Zr4Mo3Tc5 [P-6m2]
functional: DFT-r2SCAN
theoretical density: 9.03 g/cm^3
energy above the convex hull of competing phases: 44 meV atom⁻¹
cohesive energy: 6.16 eV/atom
D(E_F): 1.14 per eV per atom

Hf2Ir5Be2Al [P4/mbm]
functional: DFT-r2SCAN
theoretical density: 16.40 g/cm^3
energy above the convex hull of competing phases: -33 meV atom⁻¹
cohesive energy: 6.97 eV/atom
D(E_F): 0.15 per eV per atom